Simulation summary

Crystal  Symmetry  Functional  Drude plasma frequency in the a direction [eV]  ω_p (E ∥ c) [eV]
NiRh4Zn5  P4/mmm, no. 123  r²SCAN  6.4  4.8
Mg2Pt  I4/mcm  r²SCAN  4.8  3.6